DFT results

Compound	Space group	Functional	Result
Rh2CuZn3	P4/mmm	DFT-r2SCAN	shortest Rh–Zn distance 2.55 angstrom; shortest Cu–Zn distance 2.56 angstrom
La2NiO6Sn	R-3	r²SCAN+U shifted to the HSE06 gap	real part of the refractive index at 589 nm with the electric field perpendicular to c 2.14; n (E ∥ c, λ = 589 nm) 2.06